Computed values

compound & case & method & remark & s contribution to the local spin moment in the PAW sphere [electrons] & n$_p$↑ − n$_p$↓ within the atomic PAW sphere [electrons] & d-projected spin population within the atomic PAW sphere [electrons] \\
\hline
low-density a-InGaZnO$_4$ model with ρ = 4.75 g·cm⁻³ & In atom (neighbours O at 2.06, 2.11, 2.13, 2.13 and 2.15 Å; nearest metal Ga at 3.10 Å; 2.54 Å from the defect) at an O vacancy (charge +1; the missing O was bonded to 3 In and 1 Ga; nearest metals In at 2.0 Å, In at 2.3 Å, In at 2.5 Å, Ga at 2.7 Å and Zn at 3.5 Å) & LAK on r2SCAN geometries & a learned potential made the glass; this form is never the stable one in HSE06 & 0.001 & 0.000 & 0.001 \\